Computed values

Compound, Space group, Case, Method, Remark, Only thermodynamically stable charge state [e]
3C-silicon carbide, "F-43m, no. 216", Sn on the Si site, DFT-HSE06, -, 0.00
alpha-SnO, P4/nmm, Pt on Sn's site, DFT-HSE06, a further charge may be stable; this method missed its lab check, 0.00
gallium antimonide, -, Ta on the Ga site, DFT-HSE06, -, 0.00
silicon, -, O interstitial, DFT-HSE06, a further charge may be stable; a lower state may be missing; this method missed its lab check, 0.00